First-principles data

PBEsol run on ZnBi2ZrO6 in No. 146 finished: c33 = 121.6 GPa, c44 = 27.75 GPa, Poisson's ratio (Voigt–Reuss–Hill average) = 0.379, polycrystalline longitudinal elastic wave velocity v_l = 4.042 km/s, transverse wave speed c_T in a polycrystalline solid = 1.785 km/s, Debye temperature from elastic wave velocities = 251.7 K
PBEsol run on ScInW2O8 in No. 164 finished: c33 = 40.33 GPa, c44 = 12.71 GPa, Poisson's ratio (Voigt–Reuss–Hill average) = 0.303, polycrystalline longitudinal elastic wave velocity v_l = 3.512 km/s, transverse wave speed c_T in a polycrystalline solid = 1.869 km/s, Debye temperature from elastic wave velocities = 238.1 K
PBEsol run on BaTiAs2O8 in No. 147 finished: c33 = 66.22 GPa, c44 = 32.32 GPa, Poisson's ratio (Voigt–Reuss–Hill average) = 0.209, polycrystalline longitudinal elastic wave velocity v_l = 4.277 km/s, transverse wave speed c_T in a polycrystalline solid = 2.595 km/s, Debye temperature from elastic wave velocities = 351.7 K
PBEsol run on Pb5Mg2S5Se2 in No. 160 finished: c33 = 96.74 GPa, c44 = 46.17 GPa, Poisson's ratio (Voigt–Reuss–Hill average) = 0.276, polycrystalline longitudinal elastic wave velocity v_l = 3.889 km/s, transverse wave speed c_T in a polycrystalline solid = 2.164 km/s, Debye temperature from elastic wave velocities = 248.2 K
PBEsol run on W2Si3C5 in No. 156 finished: c33 = 503.4 GPa, c44 = 79.14 GPa, Poisson's ratio (Voigt–Reuss–Hill average) = 0.280, polycrystalline longitudinal elastic wave velocity v_l = 7.213 km/s, transverse wave speed c_T in a polycrystalline solid = 3.985 km/s, Debye temperature from elastic wave velocities = 589.6 K
HSE06 run on CrCo2 in No. 194 finished: c33 = 539.0 GPa, c44 = 118.2 GPa, Poisson's ratio (Voigt–Reuss–Hill average) = 0.378, polycrystalline longitudinal elastic wave velocity v_l = 6.474 km/s, transverse wave speed c_T in a polycrystalline solid = 2.870 km/s, Debye temperature from elastic wave velocities = 444.4 K
PBEsol run on ScInPbCl6 in P312 finished: c33 = 14.12 GPa, c44 = 6.71 GPa, Poisson's ratio (Voigt–Reuss–Hill average) = 0.364, polycrystalline longitudinal elastic wave velocity v_l = 2.613 km/s, transverse wave speed c_T in a polycrystalline solid = 1.207 km/s, Debye temperature from elastic wave velocities = 129.2 K
HSE06 run on Zr3PtAl3Si2 in P-62m finished: c33 = 232.7 GPa, c44 = 97.42 GPa, Poisson's ratio (Voigt–Reuss–Hill average) = 0.334, polycrystalline longitudinal elastic wave velocity v_l = 5.792 km/s, transverse wave speed c_T in a polycrystalline solid = 2.894 km/s, Debye temperature from elastic wave velocities = 376.8 K
PBEsol run on BeAg2SiS4 in I-4 finished: c33 = 93.47 GPa, c44 = 26.45 GPa, Poisson's ratio (Voigt–Reuss–Hill average) = 0.359, polycrystalline longitudinal elastic wave velocity v_l = 5.139 km/s, transverse wave speed c_T in a polycrystalline solid = 2.412 km/s, Debye temperature from elastic wave velocities = 305.4 K
PBEsol run on Ti2Ru3RhAl2 in No. 119 finished: c33 = 381.6 GPa, c44 = 101.9 GPa, Poisson's ratio (Voigt–Reuss–Hill average) = 0.292, polycrystalline longitudinal elastic wave velocity v_l = 6.644 km/s, transverse wave speed c_T in a polycrystalline solid = 3.598 km/s, Debye temperature from elastic wave velocities = 500.3 K
PBEsol run on LaSnSbSe6 in No. 149 finished: c33 = 62.91 GPa, c44 = 17.08 GPa, Poisson's ratio (Voigt–Reuss–Hill average) = 0.397, polycrystalline longitudinal elastic wave velocity v_l = 3.502 km/s, transverse wave speed c_T in a polycrystalline solid = 1.448 km/s, Debye temperature from elastic wave velocities = 159.5 K
PBEsol run on NbNi3 in No. 194 finished: c33 = 407.4 GPa, c44 = 73.29 GPa, Poisson's ratio (Voigt–Reuss–Hill average) = 0.311, polycrystalline longitudinal elastic wave velocity v_l = 6.287 km/s, transverse wave speed c_T in a polycrystalline solid = 3.293 km/s, Debye temperature from elastic wave velocities = 480.4 K